First-principles data

When B at the Σ7 (321)[-111] symmetric tilt grain boundary in bcc W (one solute atom per 0.94 nm²) is calculated with DFT-r2SCAN (remark: not checked against measurements), the free-surface segregation energy from an interstitial site in bulk W (negative if bound) (solute at its most stable site on either fracture surface) is -2.77 eV.